Within r2SCAN on HSE06 geometries, Ni substituting for Mg (Ni_Mg) in MgO (Fm-3m) (charge +1, spin 1/2, about D4h symmetry) is found to have a total net spin on magnesium atoms of 0.01 electrons, a total net spin on nickel atoms of 0.89 electrons and a total net spin on oxygen atoms of 0.10 electrons.